Calculated properties

- Ca6O2SiSn [#123]: HSE06 hybrid DFT (remark: doubtful: it includes the strain energy of another functional's geometry) heat of formation -1.59 eV/atom